compound	system	theory	remark	bond length averaged over the stretching bonds [Å]
Si(100)-(2×1):H,OH (one of each per dimer, OH at the same end of every dimer in a row)	band of the O-H stretch of OH bonded to Si (one mode per cell) at the reacting site after the step O-H* + HfCl4 → O-HfCl3* + HCl, cell area 1.2 nm²	rev-vdW-DF2	the product may have lower forms	0.974
amorphous SiO2 with 4.1 OH/nm²	band of the Si-O stretch of O bonded to Hf and Si (one mode per cell) at the reacting site before the step O-H* + O-Hf(NEtMe)3* → (O)2Hf(NEtMe)2* + HNEtMe (earlier: Hf(NEtMe)4 binds at O-H and loses NEtMe as HNEtMe), cell area 1.5 nm²	DFT-PBEsol	one small patch, and a learned potential made the glass	1.626